First-principles data

According to r²SCAN ΔSCF on r²SCAN+rVV10 geometries, a surface Ga atom (bonded to 3 N, and to C of the adsorbate; 0.1 Å above the adsorbate-free surface's top heavy atom; one of 2 alike) beside reacted AlMe3 (split into CH3Al (on Ga and N) and 2 × CH3 (on Ga)) on bare GaN(10-10) (coverage 1.01 per nm²) (remark: its lab check passed, but had no case like this; other products may be lower) has a core-level Ga 2p3/2 binding-energy shift (relative to the substrate's own line) of 0.03 eV, an initial-state part of the Ga 2p3/2 shift (relative to the substrate's own line) of -0.06 eV and a final-state (screening) part of the Ga 2p3/2 shift (relative to the substrate's own line) of 0.09 eV. At the HSE06 ΔSCF on r²SCAN+rVV10 geometries level, a surface Ga atom (bonded to 3 O, and to C of the adsorbate; 0.1 Å above the adsorbate-free surface's top heavy atom) beside intact adsorbed acetylacetone (enol) on bare (010) face of beta-Ga₂O₃ (0.73 nm⁻² coverage) (remark: its lab check passed, but had no case like this; the surface is metastable, as it has a lower form; at best metastable, as a reacted form is lower; a bond of the surface opens) shows a core-level Ga 2p3/2 binding-energy shift (relative to the substrate's own line) of -0.40 eV.